[optPBE-vdW] TaMnIrAl (space group #216), +0.75% uniaxial strain along [111]: lowest optical phonon at the zone centre (negative if imaginary) = 159.1 cm⁻¹